Calculated properties

Task: estimate the DFT-r2SCAN result for tetragonal Ca-Co-In compound CaCo4In6 (space group I-42m, no. 121).
Answer: maximum sphere-projected spin moment 1.63 μB and altermagnetic stabilisation energy, min E_other − min EAM -114 meV per magnetic atom

Q: What does DFT-HSE06 give for monoclinic rubidium yttrium cobalt chloride RbYCoCl6 (space group C2, no. 5)?
A: The theoretical bandgap energy is 4.6 eV.

Task: estimate the DFT-r2SCAN result for tetragonal Ti-Pd-Bi compound TiPd2Bi (space group P4/mmm, no. 123).
Answer: absorption cross section per particle volume (C_abs/V) for a small sphere immersed in water, 400 to 700 nm 13 μm²/μm³ and absorption cross section per particle volume (C_abs/V) for a small sphere immersed in water, 700 to 1350 nm 4.3 μm²/μm³

Task: estimate the r2SCAN shifted to the HSE06 gap result for orthorhombic perovskite InYO3.
Answer: refractive index along the a axis at 589 nm 2.04, n (E ∥ b, λ = 589 nm) 2.00 and refractive index n in the crystallographic c direction at λ = 589 nm 2.04

Q: What does r2SCAN+rVV10 shifted to the HSE06 gap give for monoclinic Cs-Rb-Au-Bi compound Cs3RbAu2Bi2 (space group Pm, no. 6)?
A: The RI at 589 nm (vibration direction 25° from a) is 2.78, the n (E ∥ b, λ = 589 nm) is 4.30 and the 589 nm refractive index for polarization 46° off the c-axis is 4.45.

Q: What does DFT-r2SCAN give for tetragonal vanadium copper antimonide VCuSb (space group P4/nmm, no. 129)?
A: The unscreened Drude plasma energy is 3.91 eV, the minimum principal-axis bare plasma energy ħω_p,min is 2.05 eV, the lowest plasmon frequency is 16.74 eV, the solar absorptance of an opaque sample is 49 %, the daylight transmittance of a 10 nm film is 24 % and the width of the hyperbolic region is 0.00 eV.

Q: What does r2SCAN+rVV10 give for monoclinic rubidium gallium arsenide RbGaAs (space group C2/m, no. 12)?
A: The conduction-band effective mass is 0.23 m_e.

Q: What does r2SCAN+U give for orthorhombic lanthanum cobalt oxide La3CoO7 (space group Cmcm, no. 63)?
A: The theoretical density is 6.37 g/cc.